DFT results

We ran HSE on a nanosheet of PdCr₂Te₆ (space group P3̄1m) (2L) and found that its calculated band gap is 0.00 eV. When Nb₂Ti₂C₃ (space group P1̄) is calculated with SOGGA11, the density of states within about 0.4 eV of the Fermi level is 0.406 states/eV per atom. We ran r²SCAN on the point defect La_{Sr} in Ag₄PdSr (space group F4̄3m) (1/4 substitution) and found that its substitution energy is -0.72 eV. When the PdCoY₄(010) surface (space group C2/c) (film 13.1 angstroms in thickness) is calculated with r²SCAN+rVV10, the density of states within about 0.2 eV of the Fermi level is 1.121 states/eV per atom. When the Cu₂BeBr₄(100) surface (space group I4̄2m) (film 8.4 angstroms in thickness) is calculated with HSE, the calculated smallest direct gap is 4.045 eV. When the CuRh₅(101) surface (space group P4/mmm) (film 10.4 angstroms in thickness) is calculated with DFT-LDA, the density of states within about 0.2 eV of the Fermi level is 1.478 states/eV per atom. We ran r²SCAN+rVV10 on double perovskite RuNiLa₂O₆ and found that its calculated band gap is 0.28 eV. When a neutral Ir-on-Ti antisite in CaTi2IrO8 (space group Cmmm) (24-atom cell, from the pure elements) is calculated with GGA-PBEsol, the formation energy is 6.44 eV. We ran MS1 on In substituting for Sn in SnSi3CGe3 (space group R3m) (1 in 4) and found that its density of states within about 0.4 eV of the Fermi level is 0.118 states/eV per atom. When the point defect Cu_{Nb} in cubic niobium carbide (1/16 substitution) is calculated with HSEsol, the density of states within about 0.4 eV of the Fermi level is 0.316 states/eV per atom. When the (100) surface of ZrPd2Au (space group I4/mmm) (8.1 Å film) is calculated with HSE, the calculated band gap is 0.00 eV. When the point defect Sb_{Pd} (q = 0) (11-fold site) in Pd₆BaSb₄ (space group P6̄m2) (supercell of 33 atoms) is calculated with r²SCAN (remark: doubtful: the result may have an error that comes from the set-up or the analysis), the mean outward shift of the defect site's first shell of neighbours is 0.099 Å. We ran MACE-MPA-0 (machine-learned potential) on the ZnCuHf(112̄0) surface (space group P6̄m2) (film 10.7 angstroms in thickness) and found that its surface energy is 1.54 J/m2. We ran SevenNet-0 (machine-learned potential) on the point defect V_{Ni} (q = 0) (site 4 of 4) in In₂Ni₉Sb (space group P4/mmm) (48-atom host supercell, chemical potentials taken from the elemental phases) and found that its formation energy is 0.49 eV. When Mg2Ge2PSb2As (space group C2) is calculated with r²SCAN, the transverse speed of sound in a polycrystal is 2.474 km/s and the elastic Debye temperature is 273.8 K. We ran HSE on the AuNb₂(100) surface (space group P4/nmm) (film 8.4 angstroms in thickness) and found that its density of states within about 0.2 eV of the Fermi level is 0.419 states/eV per atom. We ran MS-B86bl on CuCo₃ (space group P4/mmm) (remark: doubtful: it includes the strain energy of another functional's geometry) and found that its formation energy is 0.04 eV/atom. We ran rMS-RPBEl on Zr5ScSn2 (space group I4/mmm) and found that its formation energy is -0.43 eV/atom. When NiCu2Al (space group P4/mmm) is calculated with r²SCAN, the lattice constant a is 3.533 Å and the lattice constant c is 3.722 Å. We ran GGA-PBEsol on IrSc₆O₁₂ (space group R3̄) and found that its volume is 11.2 Å³/atom. When a neutral Ir-on-Au antisite in V6IrAu (space group Pm-3) (32-atom cell, from the pure elements) is calculated with HSE (remark: doubtful: it includes the strain energy of another functional's geometry), the formation energy is -2.63 eV. When a nanosheet of InBi₃Sb₂Te₉ (space group Cm) (1-layer) is calculated with r²SCAN+D3(BJ), the mean electron effective mass is 0.68 m_e. We ran DFT-LDA on Ge substituting for Al in ScAlO3 perovskite (space group Pnma) (25% Ge) (remark: doubtful) and found that its net spin moment of the cell is 0.225 μB and its largest spin moment on one atom is 0.059 μB. We ran HSE on Ta3Nb5As3P5 (space group Cm) and found that its density of states within about 0.4 eV of the Fermi level is 0.140 states/eV per atom. When the (110) surface of K2MnHgCl6 (space group P-1) (7.2 Å film) is calculated with HSE (remark: not the ground state), the net magnetic moment is 0.50 μB/atom. We ran r²SCAN on the (100) surface of In2GaTe2Se (space group Imm2) (4.2 Å film) (remark: doubtful) and found that its density of states within about 0.2 eV of the Fermi level is 0.430 states/eV per atom. We ran r²SCAN+rVV10 on the NiCo₆Ti₅(001) surface (space group Immm) (film 17.8 angstroms in thickness) and found that its work function is 4.53 eV. We ran HSEsol on a neutral Ge-on-Cu antisite (site 2 of 3) in La2AgCu4Ge3 (space group P-4m2) (30-atom cell) and found that its density of states within about 0.4 eV of the Fermi level is 0.340 states/eV per atom. When the point defect Oᵢ (q = 0) in Si₃C (space group Cmcm) (in the carbon-rich limit, using a cell of 32 atoms) is calculated with LAK (remark: doubtful: it includes the strain energy of another functional's geometry), the formation energy is -3.03 eV. We ran r²SCAN on the point defect V_{Se} (q = 0) in AgLaOSe (space group P4/nmm) (32-atom host supercell, chemical potentials taken from the elemental phases) and found that its formation energy is 2.42 eV. When Au₃CuCo₃Sc₂ (space group Cm) is calculated with PBEsol+DMFT, the largest lasting moment of a d shell in the paramagnet is 0.795 μB, the largest instantaneous moment of a d shell is 1.566 μB and the mass enhancement of the quasiparticles is 2.321. When the point defect V_{Ca} (q = 0) in Sn₃La₃Ca₂ (space group P6₃/mcm) (supercell of 32 atoms) is calculated with GGA-PBEsol, the density of states within about 0.4 eV of the Fermi level is 0.540 states/eV per atom.